At the TM level, CsRbHfF4Br2 (#8) ((1,1) superlattice) (remark: doubtful: it includes the strain energy of another functional's geometry) shows a ΔEf of -2.95 eV/atom. According to HSE06 hybrid DFT, Co2LiGe (#225) has a calculated band gap of 0.00 eV. According to DFT (PBEsol), TaMnO2F4 (#123) ((2,2) superlattice) (remark: not the ground state) has a ΔEf of -2.46 eV/atom. According to MVS, Ti2GaGe (#194) has a D(E) averaged from about 0.4 eV below to about 0.4 eV above EF of 0.504 states/eV per atom. At the r2SCAN-L level, WCrNi (#74) (remark: doubtful: it includes the strain energy of another functional's geometry) shows a ΔEf of 0.08 eV/atom. At the DFT-LDA level, Os4Al (I4/m) (remark: doubtful: it includes the strain energy of another functional's geometry) shows a ΔEf of 0.09 eV/atom. At the r2SCAN meta-GGA level, scandium monoselenide (#194) shows a ΔEf of -1.84 eV/atom. According to BLYP, IrGaSi (P2/m) (1 + 1 superlattice) has a D(E) averaged from about 0.4 eV below to about 0.4 eV above EF of 0.330 states/eV per atom. According to r2SCAN meta-GGA, InAl2GaAsPSb2 (#1) ((1,1) superlattice) has an average volume per atom of 26.4 Å^3/atom. At the PET-OMat-S (machine-learned potential) level, CoPtNiSi3 (#160) shows an average volume per atom of 13.9 Å^3/atom. According to HSE06 hybrid DFT, Ga2Al2PAs3 (Pmm2) has a hole effective mass mh* harmonically averaged over directions of 0.226 m0. According to HSE06 hybrid DFT, scandium bismuthide (#194) has a D(E) averaged from about 0.4 eV below to about 0.4 eV above EF of 0.155 states/eV per atom. According to PET-OMAD-S+D3(BJ) (machine-learned potential), a sheet of NiO2 (two layers, turned 180°, O over Ni) has an interlayer binding energy of the bilayer of 0.409 J m-2. At the SCAN+rVV10 level, SiGeS2Se2 (#12) ((2,2) superlattice) (remark: doubtful: it includes the strain energy of another functional's geometry) shows a ΔEf of -0.47 eV/atom. Experiment gives Cu3Sn (ε) a formation enthalpy of -30 kJ/mol. At the HSE06 hybrid DFT level, Cu3Sn (#194) (remark: doubtful: it includes the strain energy of another functional's geometry) shows a ΔEf of -0.05 eV/atom. According to PBEsol+D3, a two-dimensional structure of cadmium(II) bromide (bilayer, parallel stacking, Br over Br) has an E_vac − E_VBM of 7.32 eV.